First-principles data

At the rev-vdW-DF2 level, Zr$_{2}$Hf$_{3}$Se$_{10}$ (space group #12) (remark: doubtful) shows an electron effective mass m* of 0.47 m_e.

At the PBEsol+D3 level, Al$_{2}$InP$_{2}$As (space group #186) shows an electron effective mass m* of 0.30 m_e.

According to r²SCAN, CdBa$_{2}$P$_{2}$ (space group #72) has an electron effective mass m* of 0.49 m_e.

At the r²SCAN level, Mg$_{6}$STe$_{3}$Se$_{2}$ (space group #12) (remark: doubtful) shows an electron effective mass m* of 0.28 m_e.

At the PBEsol level, Cu$_{4}$La$_{4}$S$_{7}$O (space group #160) (remark: doubtful) shows an electron effective mass m* of 2.89 m_e.

At the r2SCAN+rVV10 level, a 2D sheet of Mn$_{2}$CdBr$_{6}$ (space group #162) (2 layers) shows an electron effective mass m* of 1.28 m_e.

According to rVV10, Zn4Te3Se (space group R-3m) has an electron effective mass m* of 0.13 m_e.

At the PBEsol level, MgCd2Hg2S5 (space group Imm2) shows an electron effective mass m* of 0.09 m_e.

According to r²SCAN, TlIn₂N₃O₆ (space group C2, No. 5) has an electron effective mass m* of 0.95 m_e.

At the PBEsol level, TiMg$_{2}$SiN$_{4}$ (space group #31) shows an electron effective mass m* of 1.30 m_e.

At the PBEsol level, BiSb$_{3}$Te$_{6}$ (space group #11) (remark: doubtful: the gap is so narrow that the bands may be inverted) shows an electron effective mass m* of 0.18 m_e.

At the AM05 level, Hg$_{3}$CdMgTe$_{5}$ (space group #44) (remark: doubtful: the gap is so narrow that the bands may be inverted) shows an electron effective mass m* of 0.02 m_e.

According to rVV10, Mo$_{2}$S$_{2}$SeTe (space group #12) (remark: doubtful) has an electron effective mass m* of 0.82 m_e.

At the r2SCAN-L level, NiPdHf$_{2}$Si$_{2}$ (space group #160) (remark: doubtful) shows an electron effective mass m* of 0.75 m_e.

According to rev-vdW-DF2, HfZr2S3Se3 (space group Cm) (remark: doubtful) has an electron effective mass m* of 0.53 m_e.

At the r2SCAN+D3(BJ) level, a 2D sheet of In$_{6}$TeS$_{3}$Se$_{2}$ (space group #8) (2 layers) shows an electron effective mass m* of 0.20 m_e.

At the PBEsol level, HfLi$_{2}$K$_{2}$Se$_{4}$ (space group #12) (remark: doubtful) shows an electron effective mass m* of 0.40 m_e.

At the HSE06 level, Al$_{3}$InP$_{2}$Sb$_{2}$ (space group #5) shows an electron effective mass m* of 0.36 m_e.

At the sX-LDA level, Au$_{2}$AgK$_{3}$As$_{2}$ (space group #12) (remark: doubtful) shows an electron effective mass m* of 0.35 m_e.

At the AK13 level, AgAl2In3Se8 (space group P-4) shows an electron effective mass m* of 0.41 m_e.

According to MS2, Ga$_{2}$Al$_{4}$AsP$_{5}$ (space group #1) (remark: doubtful) has an electron effective mass m* of 0.34 m_e.

According to PBEsol, Na$_{3}$AsS$_{4}$ (space group #31) has an electron effective mass m* of 0.59 m_e.

According to PBEsol, BeMg$_{3}$C$_{4}$N$_{8}$ (space group #23) has an electron effective mass m* of 0.65 m_e.

At the r²SCAN level, RbHgBiBr6 (space group P312) shows an electron effective mass m* of 0.84 m_e.